Computed values

formula  system  functional  remark  result
gaseous Hf(NH2)⁺  cation of: amidohafnium  ωB97M-V//ωB97X-D3(BJ)  spin-contaminated  multiplicity of the electronic ground state 1
a free-standing (112) film of 3 cation layers cut from anatase (I41/amd) TiO2  bare  r2SCAN on r2SCAN+rVV10 geometries  not checked against measurements  surface energy γ (mean of both faces) 1.0 J/m2; absolute vacuum-level difference between the two surfaces 0.00 eV